First-principles data

rhombohedral GeI3 (space group R-3, rhombohedral), pressurized to 4 GPa by LDA => cell volume per atom 31.6 Å³ per atom
orthorhombic Cu2PbTe3 (space group Imm2, orthorhombic), using the Cu2SnTe3 cell parameters by r2SCAN => N(E) within ~0.2 eV of E_F 0.468 states/eV per atom